DFT results

We ran DFT (r2SCAN) on Ba4O3 (space group R-3m) and found that its formation energy from the elements is -2.32 eV per atom.